First-principles data

Within HSE06@PBE, calcium selenate in P6₂22, hexagonal is found to have a theoretical band gap of 5.9 eV.

An ultrathin sheet of elemental antimony was studied in GLLB-SC, where its theoretical band gap equals 2.1 eV.